1. O at an interstitial site near the interface between (11-20)-oriented 4H-SiC and its SiO$_{2}$ overlayer, 7.4 Å into the 4H-SiC from interface 2, bonded to 1 C + 2 Si at charge +2, bonded to 4 Si at charge -2: HSE06 hybrid DFT (remark: one site in one model; this method missed its lab check; includes rebonding) vertical +1 → 0 trap level referenced to the VBM of 4H-SiC 2.07 eV, Franck-Condon shift in the final state of the +1 → 0 charge transition 1.82 eV, offset ΔQ of the potential energy minima in the configuration coordinate diagram, +1/0 18.0 amu^½ Å